Formula & Space group & Method & Energy of formation [eV per atom] \\
\hline
trigonal Pd2VSe6 & P-3m1 & r²SCAN & -0.5 \\
orthorhombic Nb7Ge & Cmcm & r²SCAN & -0.1 \\